AlAs in F-43m, #216, intrinsic stacking fault (ISF) on (111), normal strain of −3% across the plane (negative = compressive), σ_⊥ held at the resulting value and its work included, one per 45 Å in a periodic cell
functional: HSE06 on r2SCAN geometries
remark: not checked against measurements
calculated E_g without the fault: 1.830 eV